Calculated properties

ZrTi4N2 (R-3m), neutral Zr-on-Ti antisite (site 1 of 2), 28-atom cell, from the pure elements / HSE06 hybrid DFT (remark: doubtful: it includes the strain energy of another functional's geometry) / ΔEf 0.2 eV
tetragonal CuHg2BS4 (I-4) / DFT (PBEsol) (remark: doubtful: the gap is so narrow that the bands may be inverted) / directionally averaged hole effective mass (harmonic mean) 0.165 mₑ
Sr2AuBi (Fm-3m) / r2SCAN meta-GGA / ΔHf -1.0 eV atom⁻¹
L12 TiRh3, Pd_Rh defect, substituted fraction x = 1/24 / rev-vdW-DF2 (remark: doubtful: it includes the strain energy of another functional's geometry) / substitutional energy 0.0 eV
tetragonal Ca2MgPd4Sb3 (P-4m2), Ca_Sb^0 defect (5-fold site), 30-atom cell, μi = μi(pure element) / MACE-MPA-0 (machine-learned potential) / ΔEf 1.0 eV
tetragonal La4BiTe7 (P-4m2), V_La^0 defect (next to 9 Te), 24 atoms/cell / HISS / density of states within about 0.4 eV of the Fermi energy 0.312 states/eV per atom
tetragonal BeCdGe2As4 (I-4), Bi_Cd defect, substituted fraction x = 1/5 / DFT (PBEsol) / substitutional energy 1.9 eV
orthorhombic MgCd2Te3(110) slab (Cmc2_1), 13.5 Å slab / HSE06 hybrid DFT / mean nearest-neighbour (NN) spacing 2.775 Å / extent of the slab's atomic coordinates along the surface normal 12.99 Å / shortest nearest-neighbor distance 2.715 Å
monoclinic Sr4Ca3Au2 (C2/m), N_i^0 defect, 27 atoms/cell / r2SCAN+SOC / density of states within about 0.4 eV of the Fermi energy 0.800 states/eV per atom
W4MoS6Te4, P substituting for S (site 2 of 6) in a sheet, 1 in 18 / HSE06 hybrid DFT (remark: doubtful) / CBM depth below vacuum 4.7 eV
orthorhombic Sr4Zn3Si (Pmm2) / BEEF-vdW / density of states within about 0.4 eV of the Fermi energy 0.763 states/eV per atom
orthorhombic LaAuIn(110) slab (Pnma), 8.1 Å slab / r2SCAN meta-GGA / mean nearest-neighbour (NN) spacing 2.894 Å / extent of the slab's atomic coordinates along the surface normal 6.965 Å / shortest nearest-neighbor distance 2.719 Å
rhombohedral SrCaNF (R3m) / r2SCAN meta-GGA / electron band mass 0.42 mₑ
orthorhombic SrCaAuAl(010) slab (Amm2), 8.7 Å slab / GAM / density of states within about 0.2 eV of the Fermi energy 0.788 states/eV per atom
rhombohedral CsRb2K2LiBi2 (R-3m) / DFT (PBEsol) / bulk elastic modulus 12 GPa
rhombohedral Sr4N2BrI (R-3m), C_N defect, substituted fraction x = 1/8 / HSE06 hybrid DFT (remark: doubtful: it includes the strain energy of another functional's geometry) / substitutional energy 3.6 eV
monoclinic Ca2Ir2Al3(100) slab (C2/m), 9.4 Å slab / r2SCAN meta-GGA / density of states within about 0.2 eV of the Fermi energy 0.558 states/eV per atom
tetragonal FePdNi (I4mm) / r2SCAN+rVV10 / density of states within about 0.4 eV of the Fermi energy 0.713 states/eV per atom / degree of spin polarisation around EF -58.81 % / maximum site-projected spin moment 3.172 μB
monoclinic MgIr2Sn2 (P2/c) / HSE06 hybrid DFT / density of states within about 0.4 eV of the Fermi energy 0.323 states/eV per atom
hexagonal Y3PdZn3Si2 (P-62m) / r2SCAN+SOC / density of states within about 0.2 eV of the Fermi energy 0.380 states/eV per atom
monoclinic LaHS2 (P2_1/m) / SevenNet-l3i5 (machine-learned potential) / average volume per atom 23 A^3/atom
cubic ScPt7 (Fm-3m), V_Pt^0 defect (next to 10 Pt and 2 Sc), 32 atoms/cell / r2SCAN meta-GGA / mean radial displacement of the defect's first coordination shell (positive outward) -0.063 Å / largest displacement magnitude among host-lattice atoms 0.120 Å
Cu8In (I4/mmm), (100) surface, 15.5 Å film / PET-OMat-S (machine-learned potential) / surface energy γ 1.5 J/m^2
FeNi5 (Cmmm), (010) surface, 10.4 Å film / HSEsol / computed energy band gap 0.0 eV